[PET-OMat-S (machine-learned potential)] In2Ga5As2Sb5 [Cm, no. 8]: lowest optical phonon at the zone centre (negative if imaginary) = 35.60 cm⁻¹
[PBEsol] ordered GaP0.25Sb0.75 [P-4m2, no. 115], same cell size and shape as In4PSb3: lowest optical phonon at the zone centre (negative if imaginary) = 47.19 cm⁻¹
[rVV10] hcp Al [P6_3/mmc, no. 194]: lowest optical phonon at the zone centre (negative if imaginary) = 139.8 cm⁻¹
[SevenNet-l3i5 (machine-learned potential)] CuIn2Sn2 [C2/c]: lowest optical phonon at the zone centre (negative if imaginary) = 31.47 cm⁻¹